At the TASK level, the (110) surface of MgAl2GeO6 (C2/c) (12.5 Å film) shows a conduction band minimum below the vacuum level of 3.0 eV.

At the DFT-HSE06 level, a substitutional Zn impurity at the Pd site in TiPdSi (Pnma) (1 in every 16 substituted) shows a calculated electronic gap between occupied and empty levels of 0.000 eV.

According to PET-OMat-S (machine-learned potential), RhCu5Al6 (Cmmm) has a formation energy from the elements of -0.4 eV/atom.

At the DFT-r2SCAN level, the (110) surface of SnGe3 (Pmm2) (10.6 Å film, hydrogen-capped) shows an excess energy per unit surface area vs. the bulk and free H2 molecules of 0.441 J m⁻².

According to AM05, a neutral vacancy on the Se sublattice (site 2 of 3) in Mg2Cd4Se3Te3 (Cm) (36-atom simulation cell) has a calculated largest gap near EF of 1.162 eV and a calculated electronic gap between occupied and empty levels of 1.162 eV.

According to HISS, a (001) thin film of Ti3Ni (~8 Å thick, outermost Ni replaced by Fe) has a calculated energy gap of 0.0 eV.

According to SOGGA11-X, a neutral Yb antisite on the K site in CsK2YbP2O8 (P-3m1) (28-atom simulation cell) (remark: 4f levels left out; 4f moments left out) has a calculated largest gap near EF of 6.032 eV, a calculated electronic gap between occupied and empty levels of 1.319 eV, a total spin magnetic moment of the cell of 1 μB and a maximum site-projected spin moment of 0.250 μB.

According to DFT-HSE06, a neutral vacancy on the Zr sublattice in Sc2ZrAlC (P4/mmm) (30-atom simulation cell) has a N(E) within ~0.4 eV of EF of 0.255 states/eV per atom.

According to r2SCAN+SOC, Hf substituting for Ti in corundum-type Ti2O3 (R-3c) (1 in 16) (remark: doubtful: the average over energy may be far from the value at the Fermi level itself, and can even change the other way) has a N(E) within ~0.4 eV of EF of 0.546 states/eV per atom.

According to AM05, Sc3CoCu2 (Cmmm) (remark: doubtful: it includes the strain energy of another functional's geometry) has a formation energy from the elements of -0.3 eV/atom.

According to DFT-HSE06, Y4RhNi (C2/c) has a N(E) within ~0.4 eV of EF of 0.818 states/eV per atom.

At the DFT-r2SCAN level, a neutral interstitial C atom in Ti3Pd2Al2 (R-3m) (28-atom simulation cell, with respect to the elemental phases) shows a formation energy E_f of 0.4 eV.

At the DFT-r2SCAN level, Cr3MnO8 (Cm) shows a total magnetic moment per atom of 0.8 Bohr magnetons per atom.

At the DFT-r2SCAN level, Pb substituting for Sb (site 1 of 2) in Zr2TiNi4Sb4 (I-42m) (1 in 12) shows an a-axis length of 6.005 angstrom, a lattice parameter c of 11.99 angstrom, an average distance from the dopant site to its 4 nearest neighbors of 2.674 angstrom and a relative change in volume per atom of 0.625 %.

According to DFT-r2SCAN, a substitutional P impurity at the C site (site 3 of 3) in Ti3V3C5N (P4/mmm) (1 in every 20 substituted) (remark: doubtful) has an average distance from the dopant site to its 6 nearest neighbors of 2.269 angstrom.

According to DFT-PBEsol, a sheet of AuCoF6 has an ionisation energy of 7.9 eV.